Computed values

Task: estimate the HSE06-D3(BJ)//r²SCAN+rVV10 result for the reaction SiH3* + H* → SiH2* + H2(g) (elimination from an adsorbed fragment; the group's H leaves with the other site's H) at two neighbouring top atoms (C-SiH3 and C-H) on otherwise H-covered 4H-SiC(000-1) (0.98 nm² cell) (remark: not checked against measurements).
Answer: energy of reaction including desorption of the gaseous product 2.04 eV, reaction energy (to the adsorbed products, before desorption) 1.95 eV and desorption energy of the gas-phase product 0.08 eV

Q: What does RPBE//rev-vdW-DF2 give for the reaction CH3CH2OH* + F* → CH3CH2O* + HF* on Ru(0001) (remark: not checked against measurements)?
A: The surface reaction energy ΔE, each adsorbate in its own cell is 0.03 eV.

Task: estimate the rev-vdW-DF2 result for the reaction CH2C(O)CHCO* → CHC(O)CHCO* + H* on Co(0001) (remark: not checked against measurements).
Answer: surface reaction energy ΔE, each adsorbate in its own cell 0.31 eV

Q: What does rev-vdW-DF2 give for Mo(NH)F* → MoF* + NH* on the Mo/N-terminated β-Mo2N(001) surface (remark: this method puts whole depositions too far uphill)?
A: The surface reaction energy ΔE, each adsorbate in its own cell is 0.44 eV.

Q: What does RPBE//rev-vdW-DF2 give for the surface reaction W(OH)F4(ads) + H(ads) → WF4(ads) + H2O(ads) on W(110) (remark: this method puts whole depositions too far uphill)?
A: The surface reaction energy ΔE, each adsorbate in its own cell is 0.61 eV.

Task: estimate the r²SCAN+rVV10 result for the reaction Ge-H* + SiHCl3 → Ge-SiHCl2* + HCl on Si0.5Ge0.5(100)-(2×1), with one H on each dimer atom (1.22 nm² cell) (remark: not checked against measurements; one random arrangement of the alloy; other bonds change too).
Answer: E(adsorbed products) − E(separated reactants) 0.28 eV, ΔE_rxn (separated reactants → separated products) 0.45 eV and desorption energy of the gaseous by-product 0.17 eV

Task: estimate the RPBE//rev-vdW-DF2 result for the reaction Ni(tmeda)(C2H5)Cl* → Ni(tmeda)(C2H4)Cl* + H* on Al/Ni-terminated NiAl(110) (tmeda: tetramethylethylenediamine) (remark: this method puts whole depositions too far uphill; a bond is so stretched that an adsorbate may be little more than its pieces).
Answer: surface reaction energy ΔE, each adsorbate in its own cell 0.25 eV

Task: estimate the HSE06-D3(BJ)//r²SCAN+rVV10 result for the etch step (*Ge)2(*SiH)SiH + F2(g) → (*Ge)(*SiH)SiHF + *GeF (F2 breaking the Si-Ge back bond; Ge in place of two of the site's Si neighbours) on Si(100)-(2×1), with one H on each dimer atom (1.18 nm² cell) (remark: not checked against measurements).
Answer: energy of the product relative to the separated reactants -6.03 eV

Task: estimate the RPBE//rev-vdW-DF2 result for the reaction C2H5* → CH3CH* + H* on Mo(111) (remark: not checked against measurements).
Answer: surface reaction energy ΔE, each adsorbate in its own cell -0.07 eV

Task: estimate the RPBE//rev-vdW-DF2 result for the elementary step AlH3F* → AlH2F* + H* on the Al-terminated (110) surface of γ-TiAl (remark: this method puts whole depositions too far uphill; a bond is so stretched that an adsorbate may be little more than its pieces).
Answer: surface reaction energy ΔE, each adsorbate in its own cell -0.17 eV

Q: What does r²SCAN+rVV10 give for the reaction O-[C4H12NSi]* + MoO2Cl2 → O-MoOCl2(O[C4H12NSi])* at a full inhibitor layer of bis(dimethylamino)dimethylsilane (bound by SiMe2(NMe2)2 + H* → SiC4H12N* + C2H7N; 2.1 per nm²), less one molecule per cell, on a-SiO2 slab with 4.1 surface OH per nm² (1.45 nm² cell) (remark: not checked against measurements; one patch of a glass that a learned potential made; the reference layer relaxed to a lower form; the slab has a lower form)?
A: The E(adsorbed products) − E(separated reactants) is -0.38 eV.

Q: What does RPBE//rev-vdW-DF2 give for the reaction CH3C(CH2)NH2* → CH2C(CH2)NH2* + H* on Al-terminated θ-CuAl2(001) (remark: not checked against measurements)?
A: The surface reaction energy ΔE, each adsorbate in its own cell is 0.50 eV.

Q: What does rev-vdW-DF2 give for IrH(CO)2(ads) → Ir(CO)2(ads) + H(ads) on the Ir(111) surface (remark: this method puts whole depositions too far uphill)?
A: The surface reaction energy ΔE, each adsorbate in its own cell is 0.05 eV.

Q: What does optB88-vdW//rev-vdW-DF2 give for the reaction Ta((CH3)3CN)(N(CH3)2)2N* → Ta((CH3)3CN)(N(CH3)2)N* + N(CH3)2* on N-terminated ε-TaN(10-11) (remark: this method puts whole depositions too far uphill)?
A: The surface reaction energy ΔE, each adsorbate in its own cell is -0.84 eV.

Task: estimate the r²SCAN+rVV10//rev-vdW-DF2 result for the dissociation step *SiI3CH2CHCH2 → *CH2CHCH2 + *SiI3 on the (111) facet of NiSi terminated by both Ni and Si (remark: not checked against measurements).
Answer: surface reaction energy ΔE, each adsorbate in its own cell -1.58 eV

Task: estimate the optB88-vdW//rev-vdW-DF2 result for the reaction iPr-dad* → 2 CH3CH(CH3)NCH* on Ni(111) (iPr-dad: 1,4-diisopropyl-1,4-diazabutadiene) (remark: not checked against measurements).
Answer: surface reaction energy ΔE, each adsorbate in its own cell -0.09 eV